Calculated properties

Formula & Space group & Functional & Density [g/cm³] & Energy above competing phases [meV/atom] & Cohesive energy [eV/atom] & States at Fermi level [per eV per atom] \\
\hline
LiMgGa & P-3m1 & r2SCAN & 3.15 & 143 & 2.17 & 0.25 \\